HSE run on lithium niobate-type ZnGeO3, Rh on the Ge site (Rh_Ge), 25% Rh finished: computed widest gap near the Fermi level = 1.764 eV, computed gap between filled and empty levels = 1.067 eV, net spin moment of the cell = 1 μB, largest spin moment on one atom = 0.705 μB
rVV10 run on ordered WS1.5Te0.5 [#10], neutral antisite Te on the W sublattice (Te_W) (next to 5 S and 1 Te), 24-atom cell (remark: doubtful) finished: net spin moment of the cell = 0.405 μB, largest spin moment on one atom = 0.093 μB
SCAN+rVV10 run on TiRhP [#157], neutral antisite Rh on the Ti sublattice (Rh_Ti), 27-atom cell finished: density of states within about 0.4 eV of the Fermi level = 0.592 states/eV per atom
r2SCAN+SOC run on VMo3(010) slab [#71], 10.9 Å film finished: surface energy = 3.06 J/m²
r2SCAN+SOC run on HfNb4WC4 [P-1] finished: density of states within about 0.4 eV of the Fermi level = 0.398 states/eV per atom
GGA-PBEsol run on MgZn2SSe2 [#119], P on the Se site (P_Se), 1 in 10 finished: net spin moment of the cell = 1 μB, largest spin moment on one atom = 0.325 μB
HSE12s run on MgGaAs [C2], (100) surface, 3.7 Å film finished: computed band gap = 0.17 eV
rVV10 run on RhTeBr [#11], 2D sheet, 1 layer finished: mean electron mass = 0.27 electron masses
mTASK run on YBiO4 [P2/c], (001) surface, 5.4 Å film finished: computed band gap = 2.78 eV
GGA-PBEsol run on ordered CdSe0.8Te0.2 [#82], neutral missing Cd atom (v_Cd) (next to 4 Se), 30-atom cell, from the pure elements finished: defect formation energy = 3.23 eV
r2SCAN+rVV10 run on CoOsF6 [R-3] finished: largest spin moment on one atom = 2.710 μB
DD-r2SCANH run on Ca2H3Br [#164], neutral interstitial Ca (Ca_i), 54-atom cell finished: computed widest gap near the Fermi level = 2.234 eV, computed gap between filled and empty levels = 1.634 eV, net spin moment of the cell = 2 μB, largest spin moment on one atom = 0.299 μB
BEEF-vdW run on Ir8Cu(100) slab [#139], 12.1 Å film finished: work function = 5.15 eV
GGA-PBEsol run on YPtSn(10-10) slab [#189], 19.3 Å film finished: computed band gap = 0.00 eV
mBEEF run on Zr6RhAl2 [#189], Hg on the Al site (Hg_Al), 1 in 6 finished: density of states within about 0.4 eV of the Fermi level = 1.036 states/eV per atom
HSE run on Co2Pt3(110) slab [#139], 3.8 Å film finished: net moment = 1.21 μB per atom